Task: estimate the LDA result for Hg2ZnSe2Te [#119].
Answer: calculated band gap 0.00 eV